Task: estimate the RPA+ on r2SCAN's orbitals result for interstitial Na (Naᵢ) diffusion in ordered zincblende SiGe (singly positive).
Answer: migration barrier (in all three dimensions) 1.10 eV

Q: What does r²SCAN give for P replacing Si complexed with P replacing Si in β-silicon nitride (remark: some electrons of P_Si–P_Si(-4) may be the host's own; P_Si–P_Si(-4) may not be converged; some electrons of P_Si(-3) may be the host's own)?
A: The binding energy (positive if they attract) (P_Si(-3) + P_Si(-1) → P_Si–P_Si(-4)) is -0.46 eV.

Task: estimate the r2SCAN+rVV10 with HSE06 band edges result for Al on Ge's site in Cu2MgGeTe4 (I-42m) (in the growth that favours it most).
Answer: formation energy with Fermi level at valence band top (charge 0) 0.50 eV and formation energy with Fermi level at valence band top (charge -1) 0.54 eV

Q: What does HSE give for the (11-20) surface of KNO3 (R3m) (ending in O over KNO, from the bulk band edges)?
A: The ionization potential is 7.56 eV.